Calculated properties

zinc-blende ZnS (F-43m) / HSE06 / calculated band gap: 3.47 eV; vs experiment: band gap = 3.7 eV (sphalerite, 0 K)
SnHg3Se4 (I-42m, tetragonal) / HSE06 / calculated widest gap near the Fermi level: 0.731 eV / calculated gap between filled and empty levels: 0.731 eV